solid Al2(C4H7O3)2(Me)4 (C4H7O3 has SMILES COC(=O)C(C)[O-]) (hypothetical molecular crystal isostructural with its gallium counterpart, space group P21/c, 2 formula units per primitive cell) was studied in rev-vdW-DF2, where its mean r(Al–O) equals 1.912 Å, its mean r(Al–C) equals 1.983 Å, its minimum intermolecular C–H distance equals 2.81 Å, its minimum intermolecular O–H distance equals 2.54 Å, its smallest intermolecular H–H separation equals 2.31 Å and its minimum intermolecular Al–C distance equals 4.30 Å.
Within rev-vdW-DF2, solid Al(hfac)3 (molecular crystal, space group P21/c, 4 formula units per primitive cell, hypothetical packing copied from the Cr analogue) is found to have a mean r(Al–O) of 1.895 Å, a minimum intermolecular F–C distance of 2.95 Å, a minimum intermolecular F–H distance of 2.43 Å, a smallest intermolecular F–F separation of 2.75 Å and a minimum intermolecular Al–F distance of 4.01 Å.